{"compound": "Li1 O6 Ta1 W1", "space_group": "R3", "method": "DD-r2SCANH with spin-orbit coupling", "excess of the least direct gap over the band gap by DD-r2SCANH [eV]": 0.05}
{"compound": "calcio-olivine (Ca2SiO4)", "method": "DD-r2SCANH", "excess of the least direct gap over the band gap by DD-r2SCANH [eV]": 0.13}